Simulation summary

## missing Si atom near the SiO2/4H-SiC(1-100) interface, site coordinated to 4 C in the 4H-SiC layer, at a distance of 5.6 Å from interface 2
TASK results
remark: one site in one model; the same calculation in HSE06 missed its lab check
-1/-2 trap level above the valence band edge of 4H-SiC: 2.03 eV
-2/-3 trap level above the valence band edge of 4H-SiC: 2.48 eV